Calculations on wurtzite AlN co-doped with Be (25% of cation sites) and Ti (25% of cation sites) (stress-free, one quasi-random Al24Be12Ti12N48 cell, uniform polarization reversal through the layered hexagonal structure) with HSE06 on r2SCAN+rVV10 geometries (remark: not checked against measurements) yield a polarization switching barrier of 107.7 meV per formula unit. With binary-encounter-Bethe (BEB) theory on G0W0 levels//ωB97X-D3(BJ), we obtain for gaseous SnF4(PMe3) (name: tetrafluoro(trimethylphosphine)tin) (remark: not checked against measurements) a ⟨σ_ion v⟩ for Maxwellian electrons at kT_e = 2 eV of 1.4e-16 m³/s, a ⟨σ_ion v⟩ for Maxwellian electrons at kT_e = 3 eV of 1.7e-15 m³/s, a ⟨σ_ion v⟩ for Maxwellian electrons at kT_e = 5 eV of 1.6e-14 m³/s and a ⟨σ_ion v⟩ for Maxwellian electrons at kT_e = 10 eV of 1.1e-13 m³/s. Calculations on the reaction AlCl3* → AlCl2* + Cl* on Al-terminated RuAl(100) precovered with 1.9 tmm per nm² (1.07 nm² cell, tmm: trimethylenemethane) with harmonic transition-state theory on optB88-vdW//rev-vdW-DF2 (remark: the same calculation in rev-vdW-DF2 missed its lab check on clean surfaces' barriers; the saddle has no imaginary mode on a rigid slab; the saddle is mainly another motion than the bond's breaking; may be too fast, as any rise to the separated fragments isn't counted) yield a decadic logarithm of the forward rate coefficient in s⁻¹ at 200 °C of 1.3, a decadic logarithm of the forward rate coefficient in s⁻¹ at 300 °C of 3.2, a decadic logarithm of the forward rate coefficient in s⁻¹ at 400 °C of 4.6 and a log10 of the reactive sticking coefficient at 300 °C, neglecting site blocking by the layer of 0.0. Calculations on the reaction O-AlMe(OiPr)* + NH3 → O-AlMe(NH2)* + iPrOH (co-reactant's ligand exchange; following O-H* + AlMe2(OiPr) → O-AlMe(OiPr)* + CH4; the grafted Al is bonded to one O and one OH of the surface) on α-cristobalite SiO2(101) slab with 4.9 single Si–OH groups per square nanometer of surface (1.63 nm² cell) with HSE06-D3(BJ)//r2SCAN+rVV10 (remark: not checked against measurements; includes a rearrangement of the surface) yield a pre-reaction adsorption energy (negative = energetically favorable) of -0.86 eV.